The band of the Si-H stretch of SiH bonded to B and two Si (one mode per cell) at the reacting site after the step BH3(g) → BH2* + H* (at the two atoms of one dimer (bare Si and bare Ge)) on Si(001)-(2×1) surface terminated with hydrogen except at the reaction site (2.4 nm² cell) was studied in DFT-PBEsol (remark: not checked against measurements; the product may have lower forms; rough, from few k-points), where its absolute IR intensity A per cell (E ∥ surface, both directions summed) equals 91 km/mol.

The band of the C-H stretch of CH bonded to two C (5 modes per cell) at the reacting site after the step O-H* + SiPh(OMe)3 → O-SiPh(OMe)2* + MeOH on a-SiO₂ surface at a coverage of 4.1 OH/nm² (1.5 nm² cell) was studied in DFT-PBEsol (remark: not checked against measurements; one small patch, and a learned potential made the glass; the product may have lower forms), where its IIR per cell (E ⊥ surface) equals 0.6 km/mol.